Simulation summary

| crystal | space group | system | theory | remark | surface energy per unit area [J/m²] |
|---|---|---|---|---|---|
| ordered Rb0.5K2.5P | P3m1 | (11-20) facet, 5.7 Å thick | HSE | - | 0.2 |
| CuPdIrTi | F-43m | (110) facet, 4.3 Å thick | rev-vdW-DF2 | doubtful: it includes the strain energy of another functional's geometry | 2.1 |
| La4GeP2 | Cmcm | (010) facet, 13.7 Å thick | LDA | doubtful: it includes the strain energy of another functional's geometry | 1.3 |
| Ta4SiSe8 | F-43m | (001) facet, 15.5 Å thick | LDA | doubtful: it includes the strain energy of another functional's geometry | 0.5 |
| Pb2RuBiO6 | P21/c | (001) surface, 4.2 Å film | GGA-PBEsol | not the ground state | 0.8 |
| Al2ZnSc3 | P4/mmm | (110) facet, 9.3 Å thick | r2SCAN+rVV10 | doubtful: the cells may differ in a second way, such as a distortion that only some of them made, so their differences needn't come from the stated change | 1.6 |
| CdSe | P42/mnm | (001) facet, 8.6 Å thick | GGA-PBEsol | - | 0.3 |
| PdNi5 | P-62m | (10-10) surface, 7.5 Å film | r²SCAN | doubtful: it includes the strain energy of another functional's geometry | 2.2 |
| CdK2GeSe4 | I-4 | (100) facet, 7.5 Å thick | r²SCAN | - | 0.2 |
| AlCuRu4Mo2 | R-3m | (11-20) facet, 10.6 Å thick | r2SCAN+D3(BJ)+SOC | doubtful: it includes the strain energy of another functional's geometry | 3.2 |
| RuIrCuAl | P4mm | (110) surface, 6.1 Å film | GGA-PBEsol | - | 2.4 |
| Co5MoTi6 | Cmmm | (010) facet, 6.3 Å thick | vdW-DF-C09 | doubtful: it includes the strain energy of another functional's geometry | 2.6 |